| formula | system | theory | remark | result |
|---|---|---|---|---|
| amorphous Ga2O3 | O vacancy (charge +1; the missing O was bonded to 3 Ga; nearest metals Ga at 1.8 Å, Ga at 1.8 Å, Ga at 1.9 Å, Ga at 3.4 Å and Ga at 3.5 Å) | HSE06 on r²SCAN geometries | not checked against measurements; a learned potential made the glass; this form is never the stable one in HSE06 | rms EPR linewidth ΔB<sub>rms</sub> (whole pattern, In, Ga and H hyperfine structure) 102.5 mT; square root of the second central moment of the full EPR spectrum due to In, Ga and H hyperfine interactions without the nucleus contributing most 2.9 mT; participation ratio (PR) of the spin density as a fraction of a roughly 180-atom cell 0.028 |
| a-InGaZnO (In:Ga:Zn = 2:1:3) | O vacancy holding one H (charge 0; as H on metal; the missing O was bonded to 3 In and 1 Zn; nearest metals In at 2.0 Å, In at 2.1 Å, Zn at 2.4 Å, Zn at 3.2 Å and Zn at 3.2 Å) | LAK on r²SCAN geometries | not checked against measurements; a learned potential made the glass; it may ionize in a larger cell; this form is never the stable one in HSE06 | rms EPR linewidth ΔB<sub>rms</sub> (whole pattern, In, Ga and H hyperfine structure) 296.9 mT; square root of the second central moment of the full EPR spectrum due to In, Ga and H hyperfine interactions without the nucleus contributing most 16.3 mT; participation ratio (PR) of the spin density as a fraction of a roughly 160-atom cell 0.061 |
| a-InGaZnO (In:Ga:Zn = 1:1:2) | O vacancy holding one H (charge 0; as H on metal; the missing O was bonded to 1 In, 1 Ga and 2 Zn; nearest metals Zn at 1.9 Å, Ga at 2.0 Å, In at 2.1 Å, Zn at 2.3 Å and Zn at 3.4 Å) | LAK on r²SCAN geometries | not checked against measurements; a learned potential made the glass; it may ionize in a larger cell; this form is never the stable one in HSE06 | rms EPR linewidth ΔB<sub>rms</sub> (whole pattern, In, Ga and H hyperfine structure) 235.8 mT; square root of the second central moment of the full EPR spectrum due to In, Ga and H hyperfine interactions without the nucleus contributing most 12.5 mT; participation ratio (PR) of the spin density as a fraction of a roughly 160-atom cell 0.065 |
| a-InGaZnO (In:Ga:Zn = 1:3:6) | O vacancy (charge +1; the missing O was bonded to 2 Ga and 2 Zn; nearest metals Ga at 1.8 Å, Zn at 2.2 Å, Zn at 2.4 Å, Ga at 3.0 Å and Zn at 3.1 Å) | DFT-r2SCAN | not checked against measurements; a learned potential made the glass; it may ionize in a larger cell; this form is never the stable one in HSE06 | rms EPR linewidth ΔB<sub>rms</sub> (whole pattern, In, Ga and H hyperfine structure) 71.5 mT; square root of the second central moment of the full EPR spectrum due to In, Ga and H hyperfine interactions without the nucleus contributing most 18.3 mT; participation ratio (PR) of the spin density as a fraction of a roughly 150-atom cell 0.045 |
| amorphous In-Ga-O with In:Ga = 1:5 | O vacancy (charge +1; the missing O was bonded to 1 In and 2 Ga; nearest metals In at 2.0 Å, Ga at 2.0 Å, Ga at 3.1 Å, Ga at 3.1 Å and Ga at 3.5 Å) | DFT-r2SCAN | not checked against measurements; a learned potential made the glass; this form is never the stable one in HSE06 | rms EPR linewidth ΔB<sub>rms</sub> (whole pattern, In, Ga and H hyperfine structure) 315.6 mT; square root of the second central moment of the full EPR spectrum due to In, Ga and H hyperfine interactions without the nucleus contributing most 42.9 mT; participation ratio (PR) of the spin density as a fraction of a roughly 180-atom cell 0.046 |
| amorphous Ga-Zn-O with Ga:Zn = 2:1 | O vacancy (charge +1; the missing O was bonded to 3 Ga; nearest metals Ga at 1.6 Å, Ga at 1.9 Å, Ga at 2.2 Å, Zn at 3.4 Å and Ga at 3.5 Å) | HSE06 on r²SCAN geometries | not checked against measurements; a learned potential made the glass; this form is never the stable one in HSE06 | rms EPR linewidth ΔB<sub>rms</sub> (whole pattern, In, Ga and H hyperfine structure) 53.1 mT; square root of the second central moment of the full EPR spectrum due to In, Ga and H hyperfine interactions without the nucleus contributing most 9.7 mT; participation ratio (PR) of the spin density as a fraction of a roughly 170-atom cell 0.044 |
| amorphous InGaZnO<sub>4</sub> generated with a cooling rate of 3 K/ps | O vacancy holding one H (charge 0; as H on metal; the missing O was bonded to 2 In, 1 Ga and 1 Zn; nearest metals In at 1.6 Å, Ga at 2.3 Å, Zn at 2.3 Å, In at 2.4 Å and Ga at 3.4 Å) | HSE06 on r²SCAN geometries | not checked against measurements; a learned potential made the glass; it may ionize in a larger cell; this form is never the stable one in HSE06 | rms EPR linewidth ΔB<sub>rms</sub> (whole pattern, In, Ga and H hyperfine structure) 765.1 mT; square root of the second central moment of the full EPR spectrum due to In, Ga and H hyperfine interactions without the nucleus contributing most 11.4 mT; participation ratio (PR) of the spin density as a fraction of a roughly 170-atom cell 0.020 |
| amorphous Ga-Zn-O with Ga:Zn = 1:2 | O vacancy holding one H (charge 0; as H on metal; the missing O was bonded to 1 Ga and 2 Zn; nearest metals Ga at 1.8 Å, Zn at 1.9 Å, Zn at 2.1 Å, Zn at 3.0 Å and Ga at 3.4 Å) | DFT-r2SCAN | not checked against measurements; a learned potential made the glass; this form is never the stable one in HSE06 | rms EPR linewidth ΔB<sub>rms</sub> (whole pattern, In, Ga and H hyperfine structure) 1.7 mT; square root of the second central moment of the full EPR spectrum due to In, Ga and H hyperfine interactions without the nucleus contributing most 1.3 mT; participation ratio (PR) of the spin density as a fraction of a roughly 160-atom cell 0.043 |
| amorphous In-Zn-O with In:Zn = 2:1 | O vacancy (charge +1; the missing O was bonded to 2 In and 2 Zn; nearest metals In at 1.8 Å, Zn at 2.3 Å, Zn at 2.6 Å, In at 2.6 Å and Zn at 3.3 Å) | DFT-r2SCAN | not checked against measurements; a learned potential made the glass; it may ionize in a larger cell; this form is never the stable one in HSE06 | rms EPR linewidth ΔB<sub>rms</sub> (whole pattern, In, Ga and H hyperfine structure) 422.8 mT; square root of the second central moment of the full EPR spectrum due to In, Ga and H hyperfine interactions without the nucleus contributing most 15.5 mT; participation ratio (PR) of the spin density as a fraction of a roughly 170-atom cell 0.044 |
| amorphous In-Ga-Zn oxide (In:Ga:Zn = 5:1:6) | O vacancy (charge +1; the missing O was bonded to 4 Zn; nearest metals Zn at 1.8 Å, Zn at 1.8 Å, Zn at 1.9 Å, Zn at 2.1 Å and Ga at 3.4 Å) | DFT-r2SCAN | not checked against measurements; a learned potential made the glass; it may ionize in a larger cell; this form is never the stable one in HSE06 | rms EPR linewidth ΔB<sub>rms</sub> (whole pattern, In, Ga and H hyperfine structure) 21.9 mT; square root of the second central moment of the full EPR spectrum due to In, Ga and H hyperfine interactions without the nucleus contributing most 18.0 mT; participation ratio (PR) of the spin density as a fraction of a roughly 160-atom cell 0.100 |
| amorphous Ga-Zn-O with Ga:Zn = 1:1 | O vacancy (charge +1; the missing O was bonded to 2 Ga and 1 Zn; nearest metals Ga at 1.8 Å, Zn at 2.1 Å, Ga at 2.6 Å, Zn at 3.2 Å and Ga at 3.5 Å) | HSE06 on r²SCAN geometries | not checked against measurements; a learned potential made the glass; this form is never the stable one in HSE06 | rms EPR linewidth ΔB<sub>rms</sub> (whole pattern, In, Ga and H hyperfine structure) 92.9 mT; square root of the second central moment of the full EPR spectrum due to In, Ga and H hyperfine interactions without the nucleus contributing most 3.7 mT; participation ratio (PR) of the spin density as a fraction of a roughly 160-atom cell 0.028 |
| amorphous In-Zn oxide (In:Zn = 1:2) | O vacancy (charge +1; the missing O was bonded to 1 In and 2 Zn; nearest metals Zn at 1.9 Å, In at 2.0 Å, Zn at 2.9 Å, Zn at 3.3 Å and Zn at 3.4 Å) | HSE06 on r²SCAN geometries | not checked against measurements; a learned potential made the glass; it may ionize in a larger cell; this form is never the stable one in HSE06 | rms EPR linewidth ΔB<sub>rms</sub> (whole pattern, In, Ga and H hyperfine structure) 286.7 mT; square root of the second central moment of the full EPR spectrum due to In, Ga and H hyperfine interactions without the nucleus contributing most 8.1 mT; participation ratio (PR) of the spin density as a fraction of a roughly 160-atom cell 0.049 |
| a-InGaZnO (In:Ga:Zn = 1:1:4) | O vacancy holding one H (charge 0; as H on metal; the missing O was bonded to 2 In and 2 Zn; nearest metals In at 1.9 Å, In at 2.2 Å, Zn at 2.3 Å, Zn at 2.5 Å and In at 3.5 Å) | DFT-r2SCAN | not checked against measurements; a learned potential made the glass; it may ionize in a larger cell; this form is never the stable one in HSE06 | rms EPR linewidth ΔB<sub>rms</sub> (whole pattern, In, Ga and H hyperfine structure) 261.9 mT; square root of the second central moment of the full EPR spectrum due to In, Ga and H hyperfine interactions without the nucleus contributing most 101.5 mT; participation ratio (PR) of the spin density as a fraction of a roughly 160-atom cell 0.059 |
| a-InGaZnO (In:Ga:Zn = 1:3:2) | O vacancy (charge +1) | DFT-r2SCAN | not checked against measurements; a learned potential made the glass; such forms are almost never the stable ones; some sites may ionize in a larger cell | standard deviation σ of the entire electron paramagnetic resonance spectrum due to indium, gallium and hydrogen hyperfine splittings, mean of 35 sites 148.9 mT; smallest overall electron spin resonance rms line width due to In, Ga and H hyperfine structure among 35 sites 34.9 mT; second-moment width √M<sub>2</sub> of the whole EPR spectrum from In, Ga and H hyperfine couplings (highest of 35 sites) 495.9 mT; 1σ spread over 35 sites in the rms width of the full EPR spectrum due to In, Ga and H hyperfine splittings 137.5 mT |
| amorphous In-Ga-O with In:Ga = 3:1 | O vacancy (charge +1; the missing O was bonded to 2 In and 2 Ga; nearest metals Ga at 1.8 Å, Ga at 2.2 Å, In at 2.5 Å, In at 2.6 Å and In at 3.6 Å) | LAK on r²SCAN geometries | not checked against measurements; a learned potential made the glass; it may ionize in a larger cell; this form is never the stable one in HSE06 | rms EPR linewidth ΔB<sub>rms</sub> (whole pattern, In, Ga and H hyperfine structure) 99.3 mT; square root of the second central moment of the full EPR spectrum due to In, Ga and H hyperfine interactions without the nucleus contributing most 26.6 mT; participation ratio (PR) of the spin density as a fraction of a roughly 180-atom cell 0.033 |
| amorphous In-Zn-O with In:Zn = 1:1 | O vacancy (charge +1; the missing O was bonded to 2 In and 1 Zn; nearest metals In at 1.9 Å, In at 2.0 Å, Zn at 2.1 Å, Zn at 3.4 Å and Zn at 3.4 Å) | DFT-r2SCAN | not checked against measurements; a learned potential made the glass; it may ionize in a larger cell; this form is never the stable one in HSE06 | rms EPR linewidth ΔB<sub>rms</sub> (whole pattern, In, Ga and H hyperfine structure) 308.9 mT; square root of the second central moment of the full EPR spectrum due to In, Ga and H hyperfine interactions without the nucleus contributing most 66.5 mT; participation ratio (PR) of the spin density as a fraction of a roughly 160-atom cell 0.067 |